When a (001)-oriented surface of scandium oxide Sc2O (I41/amd) is calculated with DFT-r2SCAN, the surface energy is 1.20 J/m2.
We ran r²SCAN+D4 on the (001) surface of HfBi (P4/nmm) and found that its surface energy is 0.18 J/m2.
We ran DFT-r2SCAN on a (21-30)-oriented surface of calcium indium phosphide CaIn2P2 (P63/mmc) and found that its surface energy is 0.84 J/m2.
When a (11-2)-oriented surface of actinium iridium oxide Ac5Ir2O12 (C2/m) is calculated with DFT-r2SCAN, the surface energy is 0.77 J/m2.
When the (02-3) surface of Nd8Cr7RhO24 (P-1) is calculated with r²SCAN+U, the surface energy is 1.61 J/m2.
When a (101)-oriented surface of lead indium hafnium oxide Pb7In16HfO40 (Fmm2) is calculated with DFT-r2SCAN, the surface energy is 0.78 J/m2.
When AgZn2InPo4(102) surface (I-42m) is calculated with DFT-r2SCAN, the surface energy is 0.24 J/m2.
We ran r²SCAN+rVV10 on a (310)-oriented surface of sodium gold arsenide Na2AuAs (Cmcm) and found that its surface energy is 0.69 J/m2.
We ran DFT-r2SCAN on wurtzite-derived Mg2PN3(010) surface and found that its surface energy is 1.63 J/m2.
When the (10-10) surface of Ta7Ru6B8 (P6/m) is calculated with r²SCAN+rVV10, the surface energy is 3.66 J/m2.
We ran DFT-r2SCAN on intermetallic Mn3Fe9Co(02-1) surface (P1) and found that its surface energy is 2.47 J/m2.
We ran r²SCAN+rVV10 on the (021) surface of Li2PdBr4 (C2/m) (remark: perhaps lowered by a distortion) and found that its surface energy is 0.28 J/m2.
When intermetallic ZrCrMn(010) surface (Pm) is calculated with DFT-r2SCAN, the surface energy is 1.95 J/m2.
When DyZnPO(0001) surface (R-3m) is calculated with DFT-r2SCAN, the surface energy is 0.54 J/m2.
We ran DFT-r2SCAN on α-AgSbS2(102) surface (C2/c) and found that its surface energy is 0.28 J/m2.
We ran DFT-r2SCAN on a (130)-oriented surface of yttrium copper silicide YCu4Si2 (Cmmm) and found that its surface energy is 1.48 J/m2.
We ran DFT-r2SCAN on a (10-1)-oriented surface of hafnium zirconium carbide HfZr2C2 (C2/c) and found that its surface energy is 1.81 J/m2.
When tetragonal SmVO4(100) surface (I41/amd) is calculated with DFT-r2SCAN, the surface energy is 0.62 J/m2.
We ran DFT-r2SCAN on Cu8In7SbSe8S8(10-1) surface (C2) and found that its surface energy is 0.38 J/m2.
When a (10-12)-oriented surface of iron cobalt germanide Fe2Co3Ge (P-3m1) is calculated with DFT-r2SCAN, the surface energy is 2.19 J/m2.
We ran DFT-r2SCAN on a (20-21)-oriented surface of molybdenum nickel silicide Mo2Ni3Si (P63/mmc) and found that its surface energy is 2.86 J/m2.
We ran DFT-r2SCAN on Ca7MnZr8(BO3)16(01-12) surface (R-3) and found that its surface energy is 0.76 J/m2.
When a (100)-oriented surface of lutetium nickel lead germanide Lu4Ni2PbGe4 (C2/m) (no spin) is calculated with DFT-r2SCAN, the surface energy is 1.01 J/m2.
When the (100) surface of RhSbSe (P213) is calculated with DFT-r2SCAN, the surface energy is 0.98 J/m2.
We ran DFT-r2SCAN on a (101)-oriented surface of silver zinc aluminum oxide AgZn2AlO4 (I-42m) (remark: may be polar) and found that its surface energy is 1.29 J/m2.
We ran DFT-r2SCAN on a (0001)-oriented surface of tantalum germanide TaGe2 (P6222) and found that its surface energy is 1.85 J/m2.
We ran r²SCAN+rVV10 on a (211)-oriented surface of barium indium niobium oxide Ba2InNbO6 (Fm-3m) and found that its surface energy is 1.58 J/m2.
When CrP2O7(011) surface (P21) is calculated with r²SCAN+U+rVV10 (remark: may be polar), the surface energy is 0.84 J/m2.
When a (021)-oriented surface of zirconium nitride Zr5N6 (C2/m) is calculated with DFT (LDA), the surface energy is 1.93 J/m2.
We ran DFT-r2SCAN on a (011)-oriented surface of barium zinc oxide Ba2ZnO3 (Pnma) and found that its surface energy is 0.67 J/m2.
We ran r²SCAN+rVV10 on Y3GeSe2(105) surface (Immm) and found that its surface energy is 0.93 J/m2.
When a (01-12)-oriented surface of strontium aluminum oxide Sr3Al2O6 (R32) is calculated with DFT-r2SCAN, the surface energy is 1.20 J/m2.